Calculated properties

reaction 3 Ir(EtCp)(cod)(g) + 5/2 Si2H6(g) → Ir3Si5(s) + 3 cyclo[C(CHCH3)CHCHCHCH](g) + 3 CHCCCH(g) + 6 C2H2(g) + 18 H2(g), cod: 1,5-cyclooctadiene / CCSD(T) with measured sublimation enthalpies and rev-vdW-DF2's formation energy of the solid / reaction enthalpy at 298 K 23.66 eV